When V_O near the a-ZrO2/a-Al2O3 interface (5.4 Å into the amorphous ZrO2 from interface 1, total charge 0, reaction: the O vacancy + H2 → 2 H on its cations) is calculated with r2SCAN+rVV10 (remark: one path at one site in one model; the start was held apart, and is no minimum; the H2 is bound to the site; not checked against measurements), the reaction energy, ΔE is -1.60 eV. When an O vacancy near the interface of amorphous La2O3 on amorphous SiO2 (1.2 Å into the amorphous SiO2 from interface 1, total charge 0, reaction: Si-Si + H2O → Si-OH + H-Si) is calculated with DFT-HSE06 (remark: one path at one site in one model; the reactants have a lower arrangement; not checked against measurements), the reaction energy, ΔE is -1.43 eV. We ran r2SCAN+rVV10 on an O vacancy near the interface of amorphous SiO2 on monolayer MoS2 (4.5 Å into the amorphous SiO2 from interface 1, total charge 0, reaction: Si-Si + H2O → Si-OH + H-Si) (remark: one path at one site in one model; may include a change elsewhere in the stack; the reactants have a lower arrangement; the products have a lower arrangement; not checked against measurements) and found that its reaction energy, ΔE is -0.67 eV. We ran DFT-r2SCAN on a Ga dangling bond (backed by two Sb and one O) near the interface of Al2O3 on Ga-terminated GaSb(001) (0.2 Å into the GaSb from interface 1, the upper cation-terminated (001) face of GaSb against Al2O3, total charge 0, reaction: Ga• + H2O → Ga-OH + H) (remark: one path at one site in one model; the released atom ends up bonded, not free; the reactants have a lower arrangement; the products have a lower arrangement; not checked against measurements) and found that its reaction energy, ΔE is -0.44 eV. We ran r2SCAN+rVV10 on a Ge dangling bond (backed by two Si and one Ge) near the interface of SiO2 on relaxed Si0.5Ge0.5(001) (0.5 Å into the Si0.5Ge0.5 from interface 2, total charge 0, reaction: Ge• + HCl → Ge-Cl + H) (remark: one path at one site in one model; the released atom ends up bonded, not free; not checked against measurements) and found that its reaction energy, ΔE is -0.70 eV. When a near-interface Si dangling bond with three O back-bonds at SiO2/Si-strained Si0.75Ge0.25(110) (4.3 Å into the amorphous SiO2 from interface 2, total charge 0, reaction: Si• + HCl → Si-Cl + H) is calculated with HISS (remark: one path at one site in one model; an end point may not be fully relaxed; not checked against measurements), the reaction energy, ΔE is -0.94 eV. We ran DFT-r2SCAN on an unsaturated bond on a Ge atom bonded to three other Ge atoms, close to the interface of HfO2 on Ge(001) (0.6 Å into the Ge from interface 1, the upper (001) face of Ge against HfO2, total charge 0, reaction: Ge-H → bare Ge + H in a nearby bond) (remark: one path at one site in one model; not checked against measurements) and found that its reaction energy, ΔE is 1.14 eV. When an O dangling bond (backed by one Si) near the interface of SiO2 on the polar faces of 4H-SiC (3.3 Å into the amorphous SiO2 from interface 1, the Si face, (0001), of 4H-SiC against SiO2, total charge +1, reaction: among the atoms of O-H + H on an anion, a step that breaks Si-C, O-H and O-H and forms C-H and O-H) is calculated with DFT-HSE06 (remark: one path at one site in one model; an end point may not be fully relaxed; this method missed its lab check), the reaction energy, ΔE is -0.95 eV.